Compound; Symmetry; Theory; Remark; E_f [eV per atom]
ordered CdSiSb1.5P0.5; C2; r2SCAN meta-GGA; doubtful: it includes the strain energy of another functional's geometry; -0.03
FeWB2; Pnma; DFT (PBEsol); -; -0.37
Sc3Ru2Pt; P4/mmm; MACE-MPA-0 (machine-learned potential); -; -0.84
InCuMg2S4; I-42m; optB88-vdW; -; -1.19
GeSiC; I-4m2; LAK; doubtful: it includes the strain energy of another functional's geometry; 0.39
PdPtSe3S; P1; MACE-MPA-0 (machine-learned potential); doubtful: it includes the strain energy of another functional's geometry; -0.30
GaAu4Ca2Ge3; P-4m2; DFT-LDA; doubtful: it includes the strain energy of another functional's geometry; -0.55
Zr2GeC MAX phase; -; DFT (PBEsol); -; -0.91
AgNaMnTe2; F222; DFT (PBEsol); -; -0.31
NbMoGa6; P4/mmm; DFT (PBEsol); -; -0.24
AlCo2Ti2; Immm; HSE06 hybrid DFT; doubtful: the reference from which the result counts may be unsound; -0.22
SnSi6C3Ge4; R3m; DFT (PBEsol); -; 0.34
Ti5Co4W; P4/mmm; SevenNet-0 (machine-learned potential); -; -0.41
HfTi3WC5; R3m; HSE06 hybrid DFT; doubtful: it includes the strain energy of another functional's geometry; -0.81
Sn2NiPd2Au; P3m1; PET-OMat-S (machine-learned potential); -; -0.30
Ga3PtY4; Imm2; HSE06 hybrid DFT; -; -0.92